Task: estimate the LAK result for spinel magnesium orthosilicate.
Answer: average electron effective mass 0.40 m0

Task: estimate the PBEsol+D3(BJ) result for KSe$_3$Br (#160) (remark: doubtful).
Answer: average electron effective mass 1.11 m0

Task: estimate the DFT (PBEsol) result for antifluorite sodium selenide (at 0.5 GPa).
Answer: average electron effective mass 0.23 m0

Task: estimate the GLLB-SC result for Rb$_2$HgO$_2$ (#139) (keeping the Cs$_2$HgO$_2$ lattice).
Answer: average electron effective mass 0.92 m0

Q: What does GLLB-SC give for famatinite-type Ga$_{0.75}$Al$_{0.25}$As?
A: The average electron effective mass is 0.07 m0.

Task: estimate the MS2 result for CuAu-ordered GaAlN2 (P-4m2).
Answer: average electron effective mass 0.24 m0

Task: estimate the DFT (LDA) result for NaCl-type cesium fluoride.
Answer: average electron effective mass 0.57 m0

Task: estimate the DFT (PBEsol) result for Rb$_4$IF$_3$ (#221).
Answer: average electron effective mass 0.47 m0

Q: What does MS2 give for antifluorite rubidium sulfide ((001)-plane biaxial strain: +1.6%, cell clamped out of plane)?
A: The average electron effective mass is 0.37 m0.

Task: estimate the DFT (r2SCAN) result for BN (boron nitride) (#187) ((0001) in-plane biaxial strain of -3%).
Answer: average electron effective mass 0.72 m0

Q: What does optB88-vdW give for zinc-blende ZnS (#216) ((001)-plane biaxial strain: +3%, cell clamped out of plane)?
A: The average electron effective mass is 0.15 m0.
In experiments on unstrained ZnS (cubic, F-43m), the electron mass is 0.34 m_e.

Task: estimate the r²SCAN+D4 result for B$_2$PSb (#160) (uniaxial [0001] strain of +3%, laterally clamped).
Answer: average electron effective mass 0.32 m0

Q: What does DFT (PBEsol) give for ordered BaSe$_{0.75}$S$_{0.25}$ (#221)?
A: The average electron effective mass is 0.40 m0.

Q: What does TPSS give for InBPSb (R3m)?
A: The average electron effective mass is 0.31 m0.

Q: What does DFT (PBEsol) give for TiSiO$_4$ (titanium orthosilicate) (#216)?
A: The average electron effective mass is 3.62 m0.

Task: estimate the DFT (PBE) result for ScGaAlN$_3$ (#156).
Answer: average electron effective mass 0.47 m0

Q: What does DFT (PBEsol) give for anatase titanium dioxide ((001) in-plane biaxial strain of +2%)?
A: The average electron effective mass is 0.55 m0.
Measurements on unstrained TiO2 (anatase, I41/amd) find an electron mass of 1 m_e (smallest effective mass, slightly oxygen-deficient).

Q: What does DFT (PBEsol) give for In$_2$AlAs$_3$ (#44) (remark: doubtful: the gap is so narrow that the bands may be inverted)?
A: The average electron effective mass is 0.02 m0.

Task: estimate the WC result for 2H-germanium carbide (at 4.5 GPa).
Answer: average electron effective mass 0.33 m0

Task: estimate the rSCAN result for ordered K$_{0.75}$Li$_{0.25}$I (#221).
Answer: average electron effective mass 0.38 m0

Task: estimate the DFT (PBEsol) result for YScGaN$_3$ (#156).
Answer: average electron effective mass 0.35 m0

Task: estimate the DFT (LDA) result for NaNCO (#160).
Answer: average electron effective mass 0.61 m0

Q: What does DFT (r2SCAN) give for c-boron arsenide ((001) in-plane biaxial strain of -1.5%)?
A: The average electron effective mass is 0.28 m0.

Q: What does PBE+D3(BJ) give for CaF$_2$ (calcium fluoride) (#225) ((001) in-plane biaxial strain of -2%)?
A: The average electron effective mass is 0.56 m0.